crystal, symmetry, case, functional, DOS within ~0.4 eV of E_F [states/eV per atom]
Al6Sr5, P-6m2, "Hf_Sr center (14-fold site), site fraction 1/20", OFR2, 0.555